Computed values

NbAgCo4 (F-43m, #216) was studied in PBEsol, where its density equals 9.923 g/cm³, its mean distance to the nearest neighbour equals 2.480 Å, its lattice constant a equals 6.636 Å and its mean distance from the Ag site to its 16 nearest neighbours equals 2.781 Å.

Within PET-MAD-S 1.6 (machine-learned potential), Li2MgGeTe4 (I-4, #82) is found to have a bulk modulus of 26 GPa.

CsCdP (P-6m2, #187) was studied in LDA, where its energy of formation equals -0.42 eV per atom.

MgScPdCu (F-43m, #216) was studied in revTPSS, where its energy of formation equals -0.45 eV per atom.